First-principles data

the gas-phase ligand exchange TaH2I3 + AlH3 → TaH3I2 + AlH2I / transition-state theory with Eckart tunneling on ωB97M-V//ωB97X-D3(BJ) (remark: not checked against measurements; in ωB97M-V at 300 °C it's limited by collisions, so only an upper bound; overstated, as the saddle lies below the reactants; the pair may be trapped as a complex) / log10 of the fraction of collisions leading to reaction at 100 °C (high-pressure limit) 0.0 / log10 of the fraction of collisions leading to reaction at 200 °C (high-pressure limit) 0.0 / log10 of the fraction of collisions leading to reaction at 300 °C (high-pressure limit) 0.0 / log10 of the fraction of collisions leading to reaction at 400 °C (high-pressure limit) 0.0
gas-phase conversion of WCl$_{4}$F to WCl$_{3}$F$_{2}$ via protonolysis by HF with release of HCl / transition-state theory with Eckart tunneling on ωB97M-V//ωB97X-D3(BJ) (remark: this method missed its lab check on rates; strong spin-orbit coupling is left out) / log10 of the fraction of collisions leading to reaction at 100 °C (high-pressure limit) -3.9 / log10 of the fraction of collisions leading to reaction at 200 °C (high-pressure limit) -3.9 / log10 of the fraction of collisions leading to reaction at 300 °C (high-pressure limit) -3.9 / log10 of the fraction of collisions leading to reaction at 400 °C (high-pressure limit) -3.9